DFT results

compound	symmetry	theory	bulk modulus B_0 [GPa]	experiment
AgTi4C3	P63/mmc, #194	r2SCAN	168	-
Th2N2Te	I4/mmm, #139	r2SCAN	84	-
Fe15Pd	Pm-3m	r2SCAN	181	-
Al3FeSc4	P4/mmm, #123	r2SCAN	78	-
CoMnP2	Pmc21, #26	r2SCAN	164	-
beta-FeNaO2	-	r2SCAN+U	77	-
SnLa2Te	C2/c, #15	r2SCAN+rVV10	52	-
MgNi2O4	I41/amd	r2SCAN+U	168	-
BaTaO3	P63/mmc	r2SCAN	137	-
NaKS2O7	P-1, #2	r2SCAN+rVV10	32	-
KTeF5	Pbcm	r2SCAN	15	-
BiPtSc	F-43m, #216	r2SCAN	110	-
VCa2O4	Pbam, #55	r2SCAN+U	144	-
AlTa4C3	P63/mmc, #194	OFR2	247	bulk modulus 261 GPa (high-pressure X-ray diffraction)
monoclinic Na3YCl6	P21/c	r2SCAN	22	-
PbCaTe2	P4/mmm, #123	r2SCAN+rVV10	44	-
Dy5Ni2Sb	I4/mcm	r2SCAN	69	-
Ga2SbP	I-42d, #122	r2SCAN+rVV10	71	-
AlSr2O4	I4/mmm, #139	r2SCAN	126	-
Y2SiSe	I41/amd, #141	r2SCAN+rVV10	75	-
TaTe4	P4/mcc, #124	r2SCAN+rVV10	43	-
AlBa3P3	Cmce, #64	r2SCAN	43	-
Ca4NH5	P-3m1, #164	r2SCAN+rVV10	46	-
InTeS	P21/c, #14	r2SCAN+rVV10	37	-
BiIn2As	I-42d, #122	r2SCAN	45	-
Mn2LiKSi4O12	C2/m, #12	r2SCAN+U	77	-
Hf7CeO16	P1, #1	r2SCAN	212	-
Te3Se	C2/m, #12	r2SCAN+rVV10	51	-
Cs3Ca2I2Br5	I4/mmm	r2SCAN	17	-
Sr2CN2Cl2	C2/m, #12	r2SCAN	46	-
Ag2CdSiTeSe3	Cm	r2SCAN+rVV10	48	-
LiSnPO5H	P-1, #2	r2SCAN	60	-